r2SCAN run on γ-TiH in P42/mmc, +1.2% biaxial strain in the (001) plane (remark: without LO-TO splitting) finished: highest phonon wavenumber at q = 0 (without LO–TO splitting) = 1425 cm-1
LDA run on cubic perovskite CsCaCl3, +1.5% biaxial strain in the (110) plane (remark: without LO-TO splitting) finished: highest phonon wavenumber at q = 0 (without LO–TO splitting) = 303 cm-1